CaLaMnNbO₆ (010) [Pc], on: cation by r2SCAN+U -> H adsorption energy at a metal or metalloid cation site 0.22 eV